Calculated properties

Calculations on S substituting for Co at the Σ9 (221)[1-10] symmetric tilt grain boundary in fluorite CoSi2 (number of solute atoms per unit GB area = 0.79 nm⁻²) with DFT (r2SCAN) (remark: the solute's site lies off the boundary plane) yield a nearest-neighbour S–Si spacing (minimum) of 2.19 Å, a nearest-neighbour S–Co spacing (minimum) of 2.35 Å, a net Bader charge of the S solute atom of -1.39 e and a grain boundary expansion relative to the clean boundary, measured along the boundary normal of 0.04 Å. With DFT (r2SCAN), we obtain for S substituting for Ti at the (113) twin boundary in C54 TiSi2 (solute coverage 1.4 nm⁻², axes a < b < c) a nearest-neighbour S–Si spacing (minimum) of 2.41 Å, a nearest-neighbour S–Ti spacing (minimum) of 2.47 Å, a net Bader charge of the S solute atom of -1.12 e and a grain boundary expansion relative to the clean boundary, measured along the boundary normal of 0.06 Å. With DFT (r2SCAN), we obtain for sulfur trapped by the nickel vacancy in nickel monosilicide (space group Pnma, no. 62) (S adjacent to 4 Si and 1 Ni) a nearest S–Si separation of 2.20 Å, a nearest S–Ni separation of 2.22 Å and a distance from S to the nearest ideal Ni lattice site (vacant) of 0.60 Å.